Computed values

Formula & Space group & Theory & Result \\
\hline
Ni2Cu2H3 (nickel copper hydride) & Cmmm & r²SCAN & density 8.13 g/cm3; formation energy with respect to competing phases 53 meV atom⁻¹; total DOS at the Fermi energy 0.25 per eV per atom \\
Tl2Sr2O5 (thallium strontium oxide) & Cmc21 & r²SCAN & density 7.80 g/cm3; formation energy with respect to competing phases -8 meV atom⁻¹; cohesive energy 4.25 eV atom⁻¹ \\
Ti3Nb3W2O16 (titanium niobium tungsten oxide) & C2/m & optB86b-vdW & density 6.43 g/cm3; total DOS at the Fermi energy 0.582 per eV per atom \\
Sr3Ca2LuAlSn5O18 & P21/m & HSE06 & density 6.46 g/cm3; formation energy with respect to competing phases 98 meV atom⁻¹ \\
BaPdP2O7 & Pnma & r2SCAN+rVV10 & density 4.81 g/cm3; formation energy with respect to competing phases 12 meV atom⁻¹; cohesive energy 5.46 eV atom⁻¹ \\
ZnAl2GeSb4 & I-42m & r2SCAN+rVV10 & density 4.92 g/cm3; formation energy with respect to competing phases 17 meV atom⁻¹; cohesive energy 3.17 eV atom⁻¹ \\
intermetallic Pd4ZnAl3 & P4/mmm & r²SCAN & density 8.40 g/cm3; formation energy with respect to competing phases 19 meV atom⁻¹; cohesive energy 4.41 eV atom⁻¹; total DOS at the Fermi energy 0.32 per eV per atom \\
PdRe2O8 (palladium rhenium oxide) & C2 & vdW-DF3-opt2 & density 5.87 g/cm3 \\
columbite-type NiV2O6 & Pbcn & r2SCAN+U & density 4.81 g/cm3 \\
sulvanite-type Cu3VTe4 & P-43m & r2SCAN+rVV10 & density 6.25 g/cm3; formation energy with respect to competing phases -28 meV atom⁻¹; cohesive energy 3.69 eV atom⁻¹ \\
As2Te2Se & P21/c & r2SCAN+D4 & density 5.43 g/cm3; formation energy with respect to competing phases 8 meV atom⁻¹ \\
intermetallic CaAu & Pm-3m & r²SCAN & density 8.42 g/cm3; formation energy with respect to competing phases 37 meV atom⁻¹; cohesive energy 3.56 eV atom⁻¹; total DOS at the Fermi energy 0.70 per eV per atom \\
Ba4SrFeW2O12 & P2/m & r2SCAN+U & density 7.07 g/cm3; formation energy with respect to competing phases 27 meV atom⁻¹ \\
Ge6W8Mo3As6Te5Se2S15 & P3 & r2SCAN+rVV10 & density 6.67 g/cm3; formation energy with respect to competing phases 45 meV atom⁻¹; cohesive energy 4.78 eV atom⁻¹ \\
Yb2GaSi (ytterbium gallium silicide) & Amm2 & PBEsol & density 8.23 g/cm3; formation energy with respect to competing phases 28 meV atom⁻¹; total DOS at the Fermi energy 1.36 per eV per atom \\
RbLiSi2Te3 & R3c & r²SCAN & density 3.73 g/cm3; formation energy with respect to competing phases 273 meV atom⁻¹; cohesive energy 3.01 eV atom⁻¹ \\